Simulation summary

film of Sb(0001) on zinc blende-type BAs(110) by r2SCAN+rVV10 => interfacial distance 2.36 Å
substitutional Ga on the Si site at the CoSi$_{2}$(001)/Si(001) interface, sevenfold structure, 1.69×10¹⁴ cm⁻² by DFT-HSE06 (remark: another sort of site lies lower; a nearly equal site gives another shift; the contact is strongly strained; an idealized interface; the same calculation in r2SCAN failed its lab check) => interface segregation energy E$_{seg}$ with respect to bulk Si -0.71 eV, E(solute at interface) − E(solute in bulk CoSi$_{2}$) -0.36 eV, ΔE for impurity transfer (bulk Si → bulk CoSi$_{2}$) -0.35 eV